Computed values

Q: What does r2SCAN give for the TiTa3Si2 (221) surface (space group Cmmm)?
A: The work function is 3.88 eV.

Q: What does PBEsol give for the Y3Ni2RhSb3 (130) surface (space group Imm2) (no spin)?
A: The work function is 3.86 eV.

Q: What does r2SCAN give for the MgZrRu2 (311) surface (space group Fm-3m)?
A: The work function is 3.56 eV.